Computed values

Within r²SCAN+U, monoclinic Mg2Mn3O8 (#12) is found to have a mean Bader charge (Mg) of 1.77 e, a mean Bader charge (Mn) of 2.00 e and a mean Bader charge (O) of -1.19 e.
Within DFT (r2SCAN), monoclinic Ti2CoRhSb2 (#6) is found to have a mean Bader charge (Ti) of 1.42 e, a mean Bader charge (Co) of -0.91 e, a mean Bader charge (Rh) of -1.33 e and a mean Bader charge (Sb) of -0.30 e.
monoclinic Ba2GePo2S2 (#11) was studied in r²SCAN+rVV10, where its mean Bader charge (Ba) equals 1.45 e, its mean Bader charge (Ge) equals 0.77 e, its mean Bader charge (Po) equals -0.71 e and its mean Bader charge (S) equals -1.12 e.
Within DFT (r2SCAN), HfMoFe (Imma) is found to have a mean Bader charge (Hf) of 1.32 e, a mean Bader charge (Mo) of -0.74 e and a mean Bader charge (Fe) of -0.58 e.
orthorhombic ScZnGa4 (#71) was studied in DFT (r2SCAN), where its mean Bader charge (Sc) equals 1.43 e, its mean Bader charge (Zn) equals -0.03 e and its mean Bader charge (Ga) equals -0.35 e.
Sr4Mo3O10 (Immm) was studied in r²SCAN+U, where its mean Bader charge (Sr) equals 1.62 e, its mean Bader charge (Mo) equals 2.31 e and its mean Bader charge (O) equals -1.34 e.
Within r²SCAN+rVV10, orthorhombic Y3BiSe6 (#36) is found to have a mean Bader charge (Y) of 1.97 e, a mean Bader charge (Bi) of 1.10 e and a mean Bader charge (Se) of -1.17 e.
orthorhombic Ba2CuZrS5 (#36) was studied in r²SCAN+rVV10, where its mean Bader charge (Ba) equals 1.47 e, its mean Bader charge (Cu) equals 0.59 e, its mean Bader charge (Zr) equals 2.20 e and its mean Bader charge (S) equals -1.15 e.
tetragonal Zr4PdGe (#124) was studied in DFT (r2SCAN), where its mean Bader charge (Zr) equals 0.81 e, its mean Bader charge (Pd) equals -1.61 e and its mean Bader charge (Ge) equals -1.62 e.
Within r²SCAN+rVV10, Cs2YScTe4 (P2/m) is found to have a mean Bader charge (Cs) of 0.75 e, a mean Bader charge (Y) of 1.87 e, a mean Bader charge (Sc) of 1.73 e and a mean Bader charge (Te) of -1.28 e.
orthorhombic La2Mg4FeRh (#38) was studied in DFT (r2SCAN), where its mean Bader charge (La) equals 1.04 e, its mean Bader charge (Mg) equals 1.00 e, its mean Bader charge (Fe) equals -2.85 e and its mean Bader charge (Rh) equals -3.23 e.
Within DFT (r2SCAN), Mg4Sn (Imma) is found to have a mean Bader charge (Mg) of 0.75 e and a mean Bader charge (Sn) of -3.01 e.
Within DFT (r2SCAN), monoclinic Na2YNpO6 (#14) is found to have a mean Bader charge (Na) of 0.89 e, a mean Bader charge (Y) of 2.26 e, a mean Bader charge (Np) of 2.94 e and a mean Bader charge (O) of -1.16 e.
Within DFT (r2SCAN), Au6ZnGa (P-1) is found to have a mean Bader charge (Au) of -0.25 e, a mean Bader charge (Zn) of 0.67 e and a mean Bader charge (Ga) of 0.81 e.
rhombohedral BaCaAu4In2 (#166) was studied in DFT (r2SCAN), where its mean Bader charge (Ba) equals 1.35 e, its mean Bader charge (Ca) equals 1.44 e, its mean Bader charge (Au) equals -0.94 e and its mean Bader charge (In) equals 0.49 e.
tetragonal CaPd2Al2 (#129) was studied in DFT (r2SCAN), where its mean Bader charge (Ca) equals 1.44 e, its mean Bader charge (Pd) equals -2.22 e and its mean Bader charge (Al) equals 1.51 e.
Within DFT (r2SCAN), orthorhombic CaIr2Zn5 (#71) is found to have a mean Bader charge (Ca) of 1.44 e, a mean Bader charge (Ir) of -1.38 e and a mean Bader charge (Zn) of 0.26 e.
monoclinic MoSbO5 (#14) was studied in r²SCAN+U, where its mean Bader charge (Mo) equals 2.68 e, its mean Bader charge (Sb) equals 3.18 e and its mean Bader charge (O) equals -1.17 e.
monoclinic C14H20Se4 (#14) was studied in r²SCAN+rVV10, where its mean Bader charge (C) equals -0.15 e, its mean Bader charge (H) equals 0.02 e and its mean Bader charge (Se) equals 0.41 e.
monoclinic BiAuS2 (#8) was studied in r²SCAN+rVV10, where its mean Bader charge (Bi) equals 1.28 e, its mean Bader charge (Au) equals 0.12 e and its mean Bader charge (S) equals -0.70 e.
Within DFT (r2SCAN), monoclinic Cs2CdZn2O4 (#12) is found to have a mean Bader charge (Cs) of 0.82 e, a mean Bader charge (Cd) of 1.17 e, a mean Bader charge (Zn) of 1.19 e and a mean Bader charge (O) of -1.30 e.
Within DFT (r2SCAN), triclinic TaSeO5 (#1) is found to have a mean Bader charge (Ta) of 3.00 e, a mean Bader charge (Se) of 2.62 e and a mean Bader charge (O) of -1.13 e.
rhombohedral La6RuRhIr2 (#146) was studied in DFT (r2SCAN), where its mean Bader charge (La) equals 1.19 e, its mean Bader charge (Ru) equals -1.69 e, its mean Bader charge (Rh) equals -1.63 e and its mean Bader charge (Ir) equals -1.90 e.
Within DFT (r2SCAN), cubic La7Mg (#225) is found to have a mean Bader charge (La) of 0.08 e and a mean Bader charge (Mg) of -0.56 e.